DFT results

## α-cristobalite SiO2(101) at a hydroxyl coverage of 4.9 nm⁻² (one OH per silanol Si), reaction O-H* + SiH2(NHtBu)2 → O-SiH(NHtBu)2* + H2 (first ligand exchange), 1.63 nm² supercell
r2SCAN+rVV10 results
length of the new Si-O bond in the product: 1.63 Å